With r2SCAN on r2SCAN+rVV10 geometries, we obtain for the reaction Si-O + H2S → Si-SH + H-O of one molecule with one Si-O bond in Si<sub>30</sub>C<sub>10</sub>O<sub>55</sub>H<sub>30</sub> supercell representing OSG (SiCOH) with 1 terminal methyl per 3 Si (one site chosen for a low-lying TS, d(Si–O) = 1.63 Å, ∠Si–O–Si = 126°, 4 O on the attacked Si, 2 Si on the leaving O) (remark: not checked against measurements; the glass is a bond-switching model) an energy of the molecule beside the bond before it reacts (relative to the free gas and the empty glass) of -0.21 eV.

With r2SCAN+rVV10, we obtain for the reaction Si-Si + HCl → Si-Cl + H-Si of one molecule with one Si-Si bond in Si<sub>44</sub>O<sub>66</sub> model of amorphous SiOₓ with x = 1.5 (breaking one 2.3 Å bond picked to give a low-energy transition state, where the target Si bonds to 2 O and 2 Si and the outgoing Si to 3 O and 1 Si, making angles of 107°, 108° and 116° with the bond being broken) (remark: not checked against measurements; the glass is a bond-switching model) an energy of the molecule beside the bond before it reacts (relative to the free gas and the empty glass) of -0.43 eV.

Calculations on the reaction Ge-Ge + NH3 → Ge-NH2 + H-Ge of one molecule with one Ge-Ge bond in GeSe glass (one 2.6 Å bond taken as representative, with the attacked Ge bonded to 3 Se and 1 Ge and the leaving Ge bonded to 2 Se and 1 Ge at angles of 94° and 103° to the bond) with r2SCAN on r2SCAN+rVV10 geometries (remark: not checked against measurements; a learned potential made the glass; other bonds change too) yield an energy of the molecule beside the bond before it reacts (relative to the free gas and the empty glass) of 0.62 eV.

Calculations on the reaction Zr-O + NH3 → Zr-NH2 + H-O of one molecule with one Zr-O bond in ZrSiO<sub>4</sub> glass (one typical site with d(Zr–O) = 2.24 Å, CN(attacked Zr) = 6 O, CN(leaving O) = 1 Si + 2 Zr, angles at O = 106° and 129° to this bond) with r2SCAN on r2SCAN+rVV10 geometries (remark: not checked against measurements; a learned potential made the glass; other bonds change too; the search is unsure in glasses with a metal) yield an energy of the molecule beside the bond before it reacts (relative to the free gas and the empty glass) of -0.89 eV.

With rev-vdW-DF2 on r2SCAN+rVV10 geometries, we obtain for the reaction Si-N + CH3OH → Si-OCH3 + H-N of one molecule with one Si-N bond in Si<sub>2</sub>N<sub>2</sub>O glass (one site chosen for a low TS energy: bond length 1.73 Å, Si under attack bound to 1 O and 3 N, departing N bound to 3 Si at 93° and 156° from the bond) (remark: not checked against measurements; a learned potential made the glass; other bonds change too) an energy of the molecule beside the bond before it reacts (relative to the free gas and the empty glass) of 0.04 eV.

With PBE0-D3(BJ) on r2SCAN+rVV10 geometries, we obtain for the reaction Si-O + H2 → Si-H + H-O of one molecule with one Si-O bond in borosilicate glass with an atomic ratio B:Si = 4:15 (modeled as Si<sub>30</sub>B<sub>8</sub>O<sub>72</sub>) (one bond chosen as representative, 1.63 Å long, coordination 4 O at the attacked Si and 2 Si at the leaving O, angle at that O 124°) (remark: not checked against measurements; the glass is a bond-switching model) an energy of the molecule beside the bond before it reacts (relative to the free gas and the empty glass) of -0.13 eV.

With r2SCAN on r2SCAN+rVV10 geometries, we obtain for the reaction Si-O + H2 → Si-H + H-O of one molecule with one Si-O bond in amorphous Zn2SiO4 (at one 1.6 Å bond picked for a low transition state, with the attacked Si bonded to 4 O, and the leaving O to 1 Si and 1 Zn at an angle of 109° to the bond) (remark: not checked against measurements; a learned potential made the glass; the search is unsure in glasses with a metal) an energy of the molecule beside the bond before it reacts (relative to the free gas and the empty glass) of 0.09 eV.

With r2SCAN on r2SCAN+rVV10 geometries, we obtain for the reaction B-N + HBr → B-Br + H-N of one molecule with one B-N bond in sp²-bonded amorphous BN (at a typical 1.48 Å bond making B–N–B angles of 105° and 108°, target B bonded to 3 N, leaving N to 3 B) (remark: not checked against measurements; the glass is a bond-switching model) an energy of the molecule beside the bond before it reacts (relative to the free gas and the empty glass) of 0.42 eV.

Calculations on the reaction Si-Si + NH3 → Si-NH2 + H-Si of one molecule with one Si-Si bond in Si<sub>40</sub>O<sub>70</sub> model of amorphous SiOₓ with x = 1.75 (for one 2.31 Å bond taken as typical, between an attacked Si with 3 O and 1 Si nearest neighbours and a leaving Si with 3 O and 1 Si at 104°, 112° and 113° to the bond) with rev-vdW-DF2 on r2SCAN+rVV10 geometries (remark: not checked against measurements; the glass is a bond-switching model; other bonds change too) yield an energy of the molecule beside the bond before it reacts (relative to the free gas and the empty glass) of 0.48 eV.

With r2SCAN on r2SCAN+rVV10 geometries, we obtain for the reaction Si-N + H2 → Si-H + H-N of one molecule with one Si-N bond in amorphous Si4O5N2 (at one 1.71 Å bond picked as typical, with the attacked Si bonded to 1 O and 3 N, and the leaving N to 3 Si at angles of 113° and 119° to the bond) (remark: not checked against measurements; a learned potential made the glass) an energy of the molecule beside the bond before it reacts (relative to the free gas and the empty glass) of 0.03 eV.

Calculations on the reaction Sn-O + NH3 → Sn-NH2 + H-O of one molecule with one Sn-O bond in ZnSnO<sub>3</sub> glass (one typical bond, r(Sn–O) = 2.04 Å, CN(attacked Sn) = 6 O, CN(leaving O) = 2 Sn + 1 Zn, θ at O = 127°, 128° relative to the bond) with rev-vdW-DF2 on r2SCAN+rVV10 geometries (remark: not checked against measurements; a learned potential made the glass; other bonds change too; the search is unsure in glasses with a metal; includes a lasting rearrangement of the glass) yield an energy of the molecule beside the bond before it reacts (relative to the free gas and the empty glass) of 1.45 eV.

With r2SCAN+rVV10, we obtain for the reaction Mg-O + NH3 → Mg-NH2 + H-O of one molecule with one Mg-O bond in CaMgSi<sub>2</sub>O<sub>6</sub> glass (at one 2.01 Å bond picked for a low transition state, with the attacked Mg bonded to 4 O, and the leaving O to 1 Si, 2 Mg and 1 Ca at angles of 87°, 113° and 126° to the bond) (remark: not checked against measurements; a learned potential made the glass; other bonds change too; the search is unsure in glasses with a metal) an energy of the molecule beside the bond before it reacts (relative to the free gas and the empty glass) of -0.55 eV.

Calculations on the reaction B-O + H2S → B-SH + H-O of one molecule with one B-O bond in BPSG oxide with atomic ratios B/Si = 3/14 and P/Si = 2/14 (simulation cell Si<sub>28</sub>B<sub>6</sub>P<sub>4</sub>O<sub>75</sub>) (attack on the B of one BO3 unit, at a 1.36 Å bond selected for a low-lying product, leaving O shared by 1 B and 1 Si at an angle of 149°) with PBE0-D3(BJ) on r2SCAN+rVV10 geometries (remark: not checked against measurements; the glass is a bond-switching model) yield an energy of the molecule beside the bond before it reacts (relative to the free gas and the empty glass) of -0.33 eV.

Calculations on the reaction Al-O + H2 → Al-H + H-O of one molecule with one Al-O bond in Zr<sub>2</sub>Al<sub>2</sub>O<sub>7</sub> glass (one typical bond, r(Al–O) = 1.73 Å, CN(attacked Al) = 4 O, CN(leaving O) = 2 Al + 1 Zr, θ at O = 117°, 130° relative to the bond) with rev-vdW-DF2 on r2SCAN+rVV10 geometries (remark: not checked against measurements; a learned potential made the glass; other bonds change too; the search is unsure in glasses with a metal) yield an energy of the molecule beside the bond before it reacts (relative to the free gas and the empty glass) of 1.34 eV.

Calculations on the reaction Y-O + NH3 → Y-NH2 + H-O of one molecule with one Y-O bond in Y<sub>2</sub>O<sub>3</sub> glass (for a single typical 2.21 Å bond, target Y 6-fold coordinated by O, leaving O 4-fold by Y at 94°, 106° and 132° to the bond) with r2SCAN on r2SCAN+rVV10 geometries (remark: not checked against measurements; a learned potential made the glass; other bonds change too; the search is unsure in glasses with a metal; includes a lasting rearrangement of the glass) yield an energy of the molecule beside the bond before it reacts (relative to the free gas and the empty glass) of 1.15 eV.

With r2SCAN on r2SCAN+rVV10 geometries, we obtain for the reaction B-C + CH3OH → B-OCH3 + H-C of one molecule with one B-C bond in amorphous SiBCN with 8 at.% H (Si<sub>28</sub>B<sub>24</sub>N<sub>54</sub>C<sub>8</sub>H<sub>10</sub> model) (for cleavage of one typical 1.6 Å bond between the attacked B center with 2 N and 1 C ligands and a leaving C shared by 2 B and 2 Si at 92, 118 and 121 degrees to that bond) (remark: not checked against measurements; the glass is a bond-switching model; other bonds change too; this glass's gap and easiest reactions may be those of defects) an energy of the molecule beside the bond before it reacts (relative to the free gas and the empty glass) of -0.60 eV.

Calculations on the reaction Ta-O + CH3OH → Ta-OCH3 + H-O of one molecule with one Ta-O bond in amorphous Ta2O5 (at one 1.97 Å bond picked for a low transition state and for a low product, with the attacked Ta bonded to 6 O, and the leaving O to 2 Ta at an angle of 171° to the bond) with r2SCAN on r2SCAN+rVV10 geometries (remark: not checked against measurements; a learned potential made the glass; other bonds change too; the search is unsure in glasses with a metal) yield an energy of the molecule beside the bond before it reacts (relative to the free gas and the empty glass) of 0.16 eV.

With r2SCAN+rVV10, we obtain for the reaction Mg-O + NH3 → Mg-NH2 + H-O of one molecule with one Mg-O bond in amorphous MgSiO3 (at one 1.96 Å bond picked as typical, with the attacked Mg bonded to 4 O, and the leaving O to 1 Si and 3 Mg at angles of 90°, 95° and 156° to the bond) (remark: not checked against measurements; a learned potential made the glass; other bonds change too; the search is unsure in glasses with a metal) an energy of the molecule beside the bond before it reacts (relative to the free gas and the empty glass) of 0.71 eV.

Calculations on the reaction Si-Si + HCl → Si-Cl + H-Si of one molecule with one Si-Si bond in Si-rich hydrogenated amorphous silicon nitride (a-SiN:H, 13 at.% H, Si<sub>52</sub>N<sub>56</sub>H<sub>16</sub> supercell) (for one 2.44 Å bond taken as typical, between an attacked Si with 3 N and 1 Si nearest neighbours and a leaving Si with 3 N and 1 Si at 90°, 114° and 119° to the bond) with r2SCAN on r2SCAN+rVV10 geometries (remark: not checked against measurements; the glass is a bond-switching model) yield an energy of the molecule beside the bond before it reacts (relative to the free gas and the empty glass) of 4.19 eV.

With r2SCAN on r2SCAN+rVV10 geometries, we obtain for the reaction Si-H + H2S → Si-SH + H2 of one molecule with one Si-H bond in hydrogenated amorphous silicon-carbon alloy (a-SiC:H) with 42 at.% H (model composition Si<sub>40</sub>C<sub>44</sub>H<sub>60</sub>) (single site chosen for low TS energy, bond length: 1.49 Å, attacked Si coordination: 1 H + 3 C, leaving H coordination: 1 Si) (remark: not checked against measurements; the glass is a bond-switching model) an energy of the molecule beside the bond before it reacts (relative to the free gas and the empty glass) of 0.32 eV.

Calculations on the reaction Si-N + H2 → Si-H + H-N of one molecule with one Si-N bond in Hf<sub>2</sub>Si<sub>2</sub>O<sub>5</sub>N<sub>2</sub> glass (at one 1.68 Å bond picked for a low transition state, with the attacked Si bonded to 2 O and 2 N, and the leaving N to 2 Si and 1 Hf at angles of 121° and 128° to the bond) with PBE0-D3(BJ) on r2SCAN+rVV10 geometries (remark: not checked against measurements; a learned potential made the glass; the search is unsure in glasses with a metal) yield an energy of the molecule beside the bond before it reacts (relative to the free gas and the empty glass) of 0.16 eV.

Calculations on the reaction As-Se + HF → As-F + H-Se of one molecule with one As-Se bond in As<sub>2</sub>Se<sub>3</sub> glass (one site chosen for a low-lying TS, d(As–Se) = 2.41 Å, ∠As–Se–As = 89°, 3 Se on the attacked As, 2 As on the leaving Se) with PBE0-D3(BJ) on r2SCAN+rVV10 geometries (remark: not checked against measurements; a learned potential made the glass) yield an energy of the molecule beside the bond before it reacts (relative to the free gas and the empty glass) of -0.41 eV.

Calculations on the reaction Si-O + NH3 → Si-NH2 + H-O of one molecule with one Si-O bond in amorphous HfSiO4 (at one 1.6 Å bond picked for a low transition state, with the attacked Si bonded to 4 O, and the leaving O to 2 Si at an angle of 130° to the bond) with r2SCAN+rVV10 (remark: not checked against measurements; a learned potential made the glass; other bonds change too; the search is unsure in glasses with a metal) yield an energy of the molecule beside the bond before it reacts (relative to the free gas and the empty glass) of -1.28 eV.

Calculations on the reaction Si-O + CH3OH → Si-OCH3 + H-O of one molecule with one Si-O bond in amorphous porous organosilicate (SiCOH) with a 2:3 molar ratio of methyl groups to silicon (Si<sub>27</sub>C<sub>18</sub>O<sub>45</sub>H<sub>54</sub> structural model) (at one Si–O–Si linkage of 128°, 1.64 Å breaking bond selected for a low-energy saddle point, target Si bonded to 3 O and 1 C, leaving O to 2 Si) with r2SCAN on r2SCAN+rVV10 geometries (remark: not checked against measurements; the glass is a bond-switching model) yield an energy of the molecule beside the bond before it reacts (relative to the free gas and the empty glass) of -0.25 eV.

With r2SCAN+rVV10, we obtain for the reaction Ge-O + NH3 → Ge-NH2 + H-O of one molecule with one Ge-O bond in GeO<sub>2</sub> glass (one bond chosen as representative, 1.77 Å long, coordination 4 O at the attacked Ge and 2 Ge at the leaving O, angle at that O 113°) (remark: not checked against measurements; a learned potential made the glass; other bonds change too) an energy of the molecule beside the bond before it reacts (relative to the free gas and the empty glass) of -1.22 eV.

Calculations on the reaction Al-O + HBr → Al-Br + H-O of one molecule with one Al-O bond in Al<sub>2</sub>SiO<sub>5</sub> glass (at a typical 1.81 Å bond making Al–O–Al angles of 110° and 115°, target Al bonded to 4 O, leaving O to 3 Al) with r2SCAN+rVV10 (remark: not checked against measurements; a learned potential made the glass; the search is unsure in glasses with a metal) yield an energy of the molecule beside the bond before it reacts (relative to the free gas and the empty glass) of 1.84 eV.

Calculations on the reaction In-O + H2 → In-H + H-O of one molecule with one In-O bond in amorphous InGaZnO4 (at one 2.09 Å bond picked for a low transition state, with the attacked In bonded to 5 O, and the leaving O to 1 Zn and 2 In at angles of 93° and 132° to the bond) with rev-vdW-DF2 on r2SCAN+rVV10 geometries (remark: not checked against measurements; a learned potential made the glass; other bonds change too; the search is unsure in glasses with a metal; includes a lasting rearrangement of the glass) yield an energy of the molecule beside the bond before it reacts (relative to the free gas and the empty glass) of 0.50 eV.

With PBE0-D3(BJ) on r2SCAN+rVV10 geometries, we obtain for the reaction Si-O + H2 → Si-H + H-O of one molecule with one Si-O bond in normal-density SiO<sub>2</sub> continuous random network generated by bond switching (one site chosen for a low-lying TS, d(Si–O) = 1.64 Å, ∠Si–O–Si = 129°, 4 O on the attacked Si, 2 Si on the leaving O) (remark: not checked against measurements; the glass is a bond-switching model) an energy of the molecule beside the bond before it reacts (relative to the free gas and the empty glass) of -0.13 eV.

With r2SCAN on r2SCAN+rVV10 geometries, we obtain for the reaction Ti-O + HCl → Ti-Cl + H-O of one molecule with one Ti-O bond in TiO<sub>2</sub> glass (single 1.92 Å bond picked for low TS energy, attacked Ti 5-fold coordinated by O, leaving O 3-fold coordinated by Ti with its other bonds at 101° and 131° to this one) (remark: not checked against measurements; a learned potential made the glass; the search is unsure in glasses with a metal) an energy of the molecule beside the bond before it reacts (relative to the free gas and the empty glass) of 0.67 eV.

Calculations on the reaction Si-H + H2S → Si-SH + H2 of one molecule with one Si-H bond in hydrogenated amorphous silicon (a-Si:H) containing 10% hydrogen (H<sub>12</sub>Si<sub>108</sub> supercell) (representative site, Si–H bond 1.49 Å, attacked Si bound to 1 H and 3 Si, leaving H bound to 1 Si) with PBE0-D3(BJ) on r2SCAN+rVV10 geometries (remark: not checked against measurements; a learned potential made the glass; other bonds change too; some cells of the glass have a lower form) yield an energy of the molecule beside the bond before it reacts (relative to the free gas and the empty glass) of 1.11 eV.

With PBE0-D3(BJ) on r2SCAN+rVV10 geometries, we obtain for the reaction S-S + HCl → S-Cl + H-S of one molecule with one S-S bond in GeS<sub>2</sub> glass (at a single 2.05 Å bond chosen to give a low transition state, with the attacked S bonded to 1 S and 1 Ge and the departing S bonded to 1 S and 1 Ge at 100° to the bond) (remark: not checked against measurements; a learned potential made the glass) an energy of the molecule beside the bond before it reacts (relative to the free gas and the empty glass) of -0.21 eV.

Calculations on the reaction Si-N + HCl → Si-Cl + H-N of one molecule with one Si-N bond in hydrogenated amorphous silicon carbonitride (a-SiCN:H, 21 at.% H, Si<sub>46</sub>N<sub>32</sub>C<sub>26</sub>H<sub>28</sub> cell) (at one 1.71 Å bond picked for a low transition state and as typical, with the attacked Si bonded to 1 H and 3 N, and the leaving N to 1 H and 2 Si at angles of 92° and 131° to the bond) with r2SCAN on r2SCAN+rVV10 geometries (remark: not checked against measurements; the glass is a bond-switching model; this glass's gap and easiest reactions may be those of defects) yield an energy of the molecule beside the bond before it reacts (relative to the free gas and the empty glass) of -0.29 eV.